{"compound": "Hf3Ru2Ga", "space_group": "#123", "method": "GGA-PBEsol", "density of states N(E) averaged over approximately EF ± 0.4 eV [states/eV per atom]": 0.605, "Voigt–Reuss–Hill shear modulus [GPa]": 55.04, "Young's modulus E in the Hill approximation [GPa]": 149.1, "elastic stiffness constant C11 [GPa]": 259.4, "elastic stiffness constant C12 [GPa]": 126.1, "elastic stiffness constant C13 [GPa]": 150.2}
{"compound": "SrPtGa", "space_group": "#187", "system": "Hg incorporated on the Ga sublattice (Hg_Ga), 1 of 8 replaced", "method": "DFT-LDA", "density of states N(E) averaged over approximately EF ± 0.4 eV [states/eV per atom]": 0.579}
{"compound": "NaCl-type HfC", "system": "Pd incorporated on the Hf sublattice (Pd_Hf), 12.5% Pd doping", "method": "r²SCAN", "lattice parameter a [Å]": 4.618, "average distance from the dopant site to its 6 nearest neighbors [Å]": 2.329, "relative change in volume per atom [%]": -1.479}
{"compound": "Ba2PN3", "space_group": "#2", "system": "Pb incorporated on the Ba sublattice (Pb_Ba) (11-fold site), 1 of 12 replaced", "method": "GGA-PBEsol", "theoretical width of the largest electronic gap close to EF [eV]": 2.028, "theoretical energy gap between occupied and unoccupied states [eV]": 2.028}
{"compound": "Fe2CoCuN", "space_group": "#123", "system": "P incorporated on the N sublattice (P_N), 1 of 8 replaced", "method": "HSE", "net spin magnetisation per cell [μ_B]": 57.56, "largest single-site spin moment (m_max) [μ_B]": 2.959}
{"compound": "HfZr2S4Se2", "space_group": "P3m1", "system": "V substituting for Hf, 1 in 4", "method": "r2SCAN+D3(BJ)", "theoretical energy gap between occupied and unoccupied states [eV]": 0.000}
{"compound": "Ca5Ir3S6O6", "space_group": "P-62m", "method": "SevenNet-l3i5 (machine-learned potential)", "elastic stiffness constant C44 [GPa]": 38.26, "highest zone-center phonon frequency of the computed cell [cm^-1]": 427.6, "enthalpy of mixing ΔH_mix from the P-62m end members Ca5Ir3O12 and Ca5Ir3S12 [meV atom⁻¹]": 274.4, "Poisson's ratio νH in the Hill approximation": 0.366}
{"compound": "Ti3Ag3S8", "space_group": "#166", "system": "neutral Xe interstitial defect (Xe_i), 28-atom supercell, elemental reference states", "method": "GGA-PBEsol", "formation energy E_f [eV]": 2.77}